Simulation summary

r2SCAN on HSE06 geometries run on beta-gallium oxide, Ca at the Ga position next to Zn at the Ga position, charge -1, spin 1/2, on the Ga site with 4 O at a mean 1.84 Å and the Ga site with 6 O at a mean 2.00 Å, about C1 symmetry, nucleus: Ga with 4 O at 1.81 to 1.86 Å, 1.86 Å from the atom with the most spin finished: CQ(⁶⁹Ga) = 26.5 MHz, Voronoi spin population of the atom = -0.006 electrons
r2SCAN+rVV10 run on H adatom on Rh(100) (remark: not checked against measurements; the program warned about an electronic state) finished: energy of adsorption from the free atom (negative for stable adsorption) = -2.974 eV